DFT results

Nb2MoPd in P4/mmm by HISS → calculated E_gap 0.00 eV
tetragonal CuIrMg4 in I422, #97 by HSE06 → calculated E_gap 0.00 eV
SrPbF6 in R-3, on the lattice of BaPbF6 by PBEsol+D3(BJ) → calculated E_gap 3.05 eV
rhombohedral Cu3Si2 in R-3m, #166, sheared by +3.38% between the [0001] and [1-100] axes by TM → calculated E_gap 0.00 eV
Cu3N in Pm-3m by PBEsol+U → calculated E_gap 0.38 eV [experimental value: optical gap = 1.92 eV (anti-ReO3, UV-vis absorption)]
cubic BaKAs in F-43m, #216, same cell size and shape as KBaP by PBEsol+D3(BJ) → calculated E_gap 1.09 eV
B5N3PAs in Imm2 by evGW0@r²SCAN → calculated E_gap 1.38 eV
chalcopyrite MgSiSb2 by HSE06 → calculated E_gap 1.48 eV
orthorhombic VTaHf2C4 in Cmmm, #65 by HSE06 → calculated E_gap 0.00 eV
cubic NbAlO4 in F-43m, #216 by HSE06 → calculated E_gap 6.62 eV
orthorhombic AgPS in Pnma, #62, at 3 GPa by HISS → calculated E_gap 1.23 eV
Be2SSe in I-42d, at 16 GPa by HSE06 → calculated E_gap 3.37 eV
tetragonal Zn2Cu2CaB in P4/mmm, #123, same cell size and shape as CaRu2Zn2B by AM05 → calculated E_gap 0.00 eV
rhombohedral C5P4 in R3c, #161, at 0.5 GPa by B3LYP → calculated E_gap 3.72 eV
CaPb2Br5Cl in Cm by DD-r²SCANH → calculated E_gap 5.26 eV
tetragonal O in P42/mnm, #136, at 1.5 GPa by mTASK → calculated E_gap 3.33 eV